Formula & Symmetry & Case & Method & Remark & Result \\
\hline
rubidium cobalt selenide (RbCoSe$_2$) & I-4m2 & - & HISS & doubtful & mean Fermi velocity 5.676 10⁵ m/s \\
NiAs-type PdTe & - & under uniaxial strain of -0.75% in the [0001] direction & HISS & doubtful & mean Fermi velocity 7.095 10⁵ m/s \\
In-Sn compound InSn & Pmmn & - & hybrid DFT (HSE06) & doubtful & mean Fermi velocity 10.42 10⁵ m/s \\
InGe & Fd-3m & - & DFT-LDA & doubtful & mean Fermi velocity 10.59 10⁵ m/s \\
BaGeSi & P-6m2 & - & rev-vdW-DF2 & doubtful & mean Fermi velocity 5.205 10⁵ m/s \\
Au-Rh compound Au$_3$Rh & Pm-3m & - & SCAN & - & mean Fermi velocity 3.785 10⁵ m/s \\
InGaBi2 & Pmm2 & - & PBEsol+D3(BJ) & doubtful & mean Fermi velocity 9.339 10⁵ m/s \\
Ni-Cu-Zn compound NiCu$_2$Zn & P4/mmm & - & vdW-DF-C09 & doubtful & mean Fermi velocity 6.364 10⁵ m/s \\
gold germanide (Au$_3$Ge) & Pm-3m & - & WC & doubtful & mean Fermi velocity 8.880 10⁵ m/s \\
Sr-Sc-Ag compound SrScAg$_2$ & P4/mmm & - & PBEsol+SOC & - & mean Fermi velocity 3.899 10⁵ m/s \\
Nb-Zn compound NbZn & P2$_1$/m & constrained to the MoZn lattice & r2SCAN-L & doubtful & mean Fermi velocity 3.553 10⁵ m/s \\
V-Pd compound VPd & P4/nmm & - & DFT-LDA & doubtful & mean Fermi velocity 2.430 10⁵ m/s \\
WPt2 & I4/mmm & - & DFT (r2SCAN) & doubtful & mean Fermi velocity 2.437 10⁵ m/s \\
W-Pt compound WPt & Pmma & constrained to the VPt lattice & DFT (PBEsol) & - & mean Fermi velocity 4.272 10⁵ m/s \\
Sr-Al-La-In compound SrAlLaIn & P4mm & - & DFT (PBEsol) & doubtful & mean Fermi velocity 3.627 10⁵ m/s \\
In-Bi compound InBi & P4/nmm & (001) biaxial strain, ε$_∥$ = +2.4%, ε$_⊥$ = 0 & DFT (PBEsol) & - & mean Fermi velocity 6.273 10⁵ m/s; energy relative to the unstrained cell 10.67 meV/atom; mean in-plane stress, positive in tension 2.291 GPa \\
Sc-Zr compound ScZr$_2$ & I4/mmm & - & DFT (r2SCAN) & doubtful & mean Fermi velocity 2.440 10⁵ m/s \\
Ti-Al compound Ti$_3$Al & Pm-3m & constrained to the Ti$_3$In lattice & HISS & doubtful & mean Fermi velocity 3.270 10⁵ m/s \\
Sr-Pd-Cu compound SrPdCu$_2$ & R-3m & constrained to the SrAgCu$_2$ lattice & DFT (r2SCAN) & - & mean Fermi velocity 6.834 10⁵ m/s; Drude plasma energy (mean over directions) 5.599 eV; Drude plasma energy (in the basal plane) 6.343 eV; Drude plasma energy (along c) 3.684 eV; resistivity times mean free path, ρλ (mean over directions) 13.00 10⁻¹⁶ Ω m²; resistivity times mean free path, ρλ (in the basal plane) 10.26 10⁻¹⁶ Ω m² \\
Ca-Zn-La compound CaZn$_2$La & Fm-3m & - & DFT (r2SCAN) & doubtful & mean Fermi velocity 4.667 10⁵ m/s \\
Zn-Nb-Pt compound ZnNbPt$_2$ & P4/mmm & - & hybrid DFT (HSE06) & doubtful & mean Fermi velocity 8.086 10⁵ m/s \\
Ca-Zn-In compound CaZn$_2$In & Fm-3m & - & r2SCAN-L & doubtful & mean Fermi velocity 10.33 10⁵ m/s \\
barium ruthenium telluride (BaRuTe) & P-6m2 & - & r2SCAN+rVV10 & doubtful & mean Fermi velocity 3.015 10⁵ m/s \\
Y-La-Ag-Cu compound YLaAgCu & F-43m & - & DFT (r2SCAN) & doubtful & mean Fermi velocity 4.091 10⁵ m/s \\